DFT results

compound & space group & case & observed & functional & remark & result \\
\hline
ZnWN$_{2}$ & P6$_{3}$mc & at 20 GPa & - & HSE06 & - & calculated band gap 0.58 eV \\
cubic strontium stannate & - & +3% biaxial strain in the (111) plane & unstrained SrSnO3 (perovskite, Pnma): optical gap 4.06 eV & HSE03 & - & calculated band gap 2.26 eV \\
Ni2CuSn & F-43m & - & - & r2SCAN & - & formation energy -0.02 eV/atom \\
Ga$_{2}$Al$_{4}$P$_{3}$Sb$_{3}$ & P$\bar{4}$m2 & -2.4% biaxial strain in the (001) plane & - & TASK & - & hole mass (harmonic mean over directions) 0.244 m_e \\
Pt$_{2}$B & Pnnm & - & - & r2SCAN & - & density of states within about 0.2 eV of the Fermi level 0.220 states/eV per atom \\
CdTi2C & R-3m & - & - & MS0 & - & calculated band gap 0.00 eV \\
PbGe$_{3}$Se$_{6}$ & Pm & +2.25% shear strain between [100] and [010] & - & rev-vdW-DF2 & doubtful: it relaxed to a cell whose proportions differ from the given one's by over 8% & density of states within about 0.2 eV of the Fermi level 0.434 states/eV per atom; energy relative to the unstrained cell 0.566 meV/atom; shear stress 0.384 GPa \\
CsRbHgTe & P4$_{2}$22 & - & - & PBEsol & - & hole mass (harmonic mean over directions) 0.694 m_e; energy relative to the F-43m order -4.030 meV/atom \\
K$_{3}$Ag$_{2}$AuAs$_{2}$ & P2$_{1}$/m & - & - & PBEsol & - & volume 26.8 Å³/atom \\
CoPt$_{6}$Sn & P4/mmm & +2% biaxial strain in the (001) plane, other dimensions held & - & r2SCAN & - & calculated band gap 0.00 eV \\
HfFe$_{2}$Pd$_{9}$ & P4/mmm & -1% biaxial strain in the (110) plane & - & HSE12s & - & density of states within about 0.4 eV of the Fermi level 0.298 states/eV per atom; spin polarisation near the Fermi level -18.57 %; largest spin moment on one atom 4.064 μB \\
Ta$_{3}$Ti$_{2}$W$_{3}$ & Immm & +1.6% uniaxial strain along [001] & - & PBEsol & - & density of states within about 0.2 eV of the Fermi level 1.068 states/eV per atom; energy relative to the unstrained cell 2.741 meV/atom; uniaxial stress, positive in tension 3.346 GPa \\
Fe$_{3}$Ir$_{2}$PdNi$_{6}$ & Pmm2 & -1.2% biaxial strain in the (001) plane & - & r2SCAN & - & magnetic moment 1.24 μB/atom \\
Sc$_{6}$Sn$_{2}$O & P$\bar{3}$m1 & - & - & r2SCAN & - & density of states within about 0.2 eV of the Fermi level 1.169 states/eV per atom \\
InBP$_{2}$ & P$\bar{4}$m2 & - & - & r2SCAN & - & formation energy -0.02 eV/atom \\
MgCrF$_{5}$ & C2/c & spins parallel & - & HSE06 & - & largest spin moment on one atom 2.853 μB \\
α-NbPt$_{3}$ & - & - & - & r2SCAN & - & density of states within about 0.2 eV of the Fermi level 0.560 states/eV per atom \\
MgZnSeTe & Pmm2 & - & - & PBEsol & - & density 4.516 g/cm³; mean distance to the nearest neighbour 2.545 Å; lattice constant a 4.210 Å; lattice constant b 4.276 Å; lattice constant c 6.050 Å; mean distance from the Mg site to its 4 nearest neighbours 2.665 Å \\
TiAgZn$_{2}$ & Fm$\bar{3}$m & - & - & r2SCAN & - & elastic constant C44 77.45 GPa; Poisson's ratio (Hill average) 0.327; longitudinal speed of sound in a polycrystal 4.800 km/s; transverse speed of sound in a polycrystal 2.435 km/s; elastic Debye temperature 328.3 K \\
AgBiSiSe$_{4}$ & I$\bar{4}$ & - & - & PET-OMAD-S (machine-learned potential) & doubtful: the cell is unstable against strain in DFT & elastic constant C11 45.26 GPa; elastic constant C12 35.75 GPa; elastic constant C13 21.28 GPa; elastic constant C33 29.60 GPa; elastic constant C44 -8.33 GPa \\
Y$_{3}$PdIn$_{5}$ & P$\bar{6}$2m & -0.75% uniaxial strain along [1-100] & - & r2SCAN+SOC & - & volume 23.9 Å³/atom \\
BeHg$_{2}$ZnTe$_{4}$ & P$\bar{4}$m2 & - & - & r2SCAN+rVV10+SOC & - & electron effective mass 0.07 m_e \\
Mn$_{14}$CrCo & P4/mmm & - & - & PBEsol+DMFT & - & largest lasting moment of a d shell in the paramagnet 0.578 μB; largest instantaneous moment of a d shell 2.105 μB; mass enhancement of the quasiparticles 1.685 \\
YNi$_{4}$Cd & F$\bar{4}$3m & +1% biaxial strain in the (001) plane & - & PET-OMat-S (machine-learned potential) & - & energy relative to the unstrained cell 1.750 meV/atom; mean in-plane stress, positive in tension 1.907 GPa \\
ScSi2 & Cmcm & +1.5% shear strain between [010] and [100] & - & HSE06 & - & density of states within about 0.2 eV of the Fermi level 0.297 states/eV per atom; energy relative to the unstrained cell 1.092 meV/atom; shear stress 1.369 GPa \\
PbSrNBr & R3m & - & - & HSE06 & - & calculated band gap 2.37 eV \\
HfNbS4 & P2/m & - & - & MS-B86bl & - & density of states within about 0.2 eV of the Fermi level 0.392 states/eV per atom \\
Cr$_{2}$SnC & R3m & - & - & PBEsol & - & bulk modulus 147 GPa \\
MgHfRh4Zn2 & P4/mmm & - & - & optB86b-vdW & - & density of states within about 0.2 eV of the Fermi level 0.351 states/eV per atom \\
Sr$_{2}$CrNbO$_{6}$ & C2/m & spins alternating (110) planes & - & PBEsol & - & largest spin moment on one atom 2.532 μB; energy relative to the ferromagnetic start -75.07 meV per Cr atom \\
FeCo$_{2}$Ni$_{2}$Pt & Cm & - & - & r2SCAN & - & magnetic moment 1.42 μB/atom \\
C2H6N4Se2 & P21/c & +0.5% biaxial strain in the (001) plane & - & rVV10 & doubtful: the cell may not be fully relaxed & volume 11.4 Å³/atom \\